Calculated properties

At the phonons alone in PBEsol, at 300 K level, KHg$_2$ (Imma) shows an electron mean free path at 300 K of 4.4 nm.